Computed values

When La2 Ni3 Sb4 Zn1 (space group P-4m2, #115) is calculated with PET-OMat-S (machine-learned potential), the heat of formation is -0.6 eV per atom.
When Au1 Hf1 Pd1 (space group I4mm, #107) is calculated with RPA@PBEsol (remark: doubtful: it includes the strain energy of another functional's geometry), the heat of formation is -0.8 eV per atom.
We ran PET-OMat-S (machine-learned potential) on AlB2-type NbB2 (space group P6/mmm, #191) and found that its heat of formation is -0.7 eV per atom. Experimentally, it has a formation enthalpy of -59 kcal/mol (298 K).
When Cu2 Ga1 Mn1 (space group Fm-3m, #225) is calculated with r2SCAN, the heat of formation is -0.2 eV per atom.
We ran SevenNet-0+D3(BJ) (machine-learned potential) on Br4 Cs2 F2 Sn1 (space group C2/m, #12) and found that its heat of formation is -1.9 eV per atom.
When Ca1 Fe1 Ge2 Ir1 (space group I-4m2, #119) is calculated with BLYP (remark: doubtful: it includes the strain energy of another functional's geometry), the heat of formation is -0.4 eV per atom.
When In2 Pt6 Sb1 Sn1 (space group P-6m2, #187) is calculated with HSE06 (remark: doubtful: it includes the strain energy of another functional's geometry), the heat of formation is -0.5 eV per atom.
We ran PBEsol on K2 S2 Zn1 (space group Ibam, #72) and found that its heat of formation is -1.1 eV per atom.
When C2H8CdI2N4Te2 (space group P21/c, #14) is calculated with SevenNet-l3i5+D3(BJ) (machine-learned potential), the heat of formation is -0.3 eV per atom.
When C10H4F2O2Se (space group Pnma, #62) is calculated with PBEsol+D3(BJ) (remark: doubtful: it includes the strain energy of another functional's geometry), the heat of formation is -0.2 eV per atom.
We ran PET-MAD-S 1.6 (machine-learned potential) on Mo5 Ti3 (space group P4/mmm, #123) and found that its heat of formation is -0.2 eV per atom.
When Cd1 Sn2 Te3 (space group I4/mmm, #139) is calculated with r2SCAN, the heat of formation is -0.3 eV per atom.
We ran r2SCAN on Ag1 O6 Ta2 (space group P-1, #2) (remark: doubtful: it includes the strain energy of another functional's geometry) and found that its heat of formation is -2.4 eV per atom.
We ran r2SCAN on B2 In2 N3 Sb1 (space group Imm2, #44) and found that its heat of formation is 0.0 eV per atom.
When Co2 Fe1 Zn1 (space group Fm-3m, #225) is calculated with PBEsol, the heat of formation is 0.0 eV per atom.
We ran vdW-DF-cx on Ge2 Ni2 Y1 (space group I4/mmm, #139) and found that its heat of formation is -0.7 eV per atom.
When C14H14N4O6 (space group P-1, #2) is calculated with HSE06+D3(BJ), the heat of formation is -0.4 eV per atom.
We ran LDA on As1 S4 Sb2 (space group R-3m, #166) (remark: doubtful: it includes the strain energy of another functional's geometry) and found that its heat of formation is -0.3 eV per atom.
When Ni3 O8 Sb1 Zn2 (space group R-3m, #166) is calculated with r2SCAN (remark: not the ground state), the heat of formation is -1.4 eV per atom.
We ran SevenNet-0 (machine-learned potential) on S3 Te4 Zn7 (space group R3m, #160) and found that its heat of formation is -0.6 eV per atom.
When Pb3Sn2CdTe6 (space group C2/m) is calculated with r2SCAN, the heat of formation is -0.4 eV per atom.
When Ge1 Si3 (space group P-4m2, #115) is calculated with MACE-MPA-0 (machine-learned potential), the heat of formation is 0.0 eV per atom.
When Bi1 Hf1 Sc1 (space group I4/mmm, #139) is calculated with r2SCAN, the heat of formation is -0.5 eV per atom.
When Cr1 N4 Nb1 V2 (space group I-4m2, #119) is calculated with RPA@PBEsol (remark: doubtful: it includes the strain energy of another functional's geometry), the heat of formation is -0.8 eV per atom.